Calculated properties

ωB97M-V/SMD//B3LYP-D4 predicts that the aqueous first transition state for cleaving the Ge-Se bond of GeH2(OH)-SeGeH3 (a GeSe cluster) by acid hydrolysis involving H3O⁺ (3 further explicit waters, etchant at 1 mol/L, associative path; at this point: 4 H transfers) has a Ge-Se Wiberg bond order (bond to the leaving group) of 0.78, an intrinsic atomic orbital charge on the central Ge of 0.93 e and an intrinsic atomic orbital charge on the leaving Se of 0.11 e.